Calculated properties

Within PBEsol on r2SCAN geometries, Mo-site Ge in amorphous MoN (average over sites) (remark: not checked against measurements; a learned potential made the glass; other atoms move most in some hops; some hops end in hardly any well; sites were chosen for an easy hop of the host's atom) is found to have a migration energy for exchange with a neighbouring Mo vacancy of 0.56 eV and a difference in vacancy-mediated diffusion activation energy from Mo self-diffusion, taken as barrier difference less vacancy binding energy of -1.37 eV.